Simulation summary

crystal  case  theory  remark  solute segregation energy E_segr from the film's mid-thickness (negative for favourable segregation) [eV per Al]
unsupported (-111) nanosheet comprising 6 cationic layers of m-HfO2 (P21/c)  adsorbate-free, 2 Al substituted for Hf and 1 O removed per 44 Å² cell, Al one cation layer below the outermost  r2SCAN on r2SCAN+rVV10 geometries  the same calculation in r2SCAN+rVV10 missed its lab check  -0.335
unsupported 6-cation-layer ZrO2 (101) slab cleaved from the tetragonal P42/nmc phase  indexed on a 3.6 × 3.6 × 5.2 Å cell, bare, doped with 1 Al for Zr and 1 interstitial H per 45 Å² cell, dopants in the outermost cation layer  r2SCAN on r2SCAN+rVV10 geometries  the same calculation in r2SCAN+rVV10 missed its lab check; the doped film is only metastable with the dopants in the middle  -1.592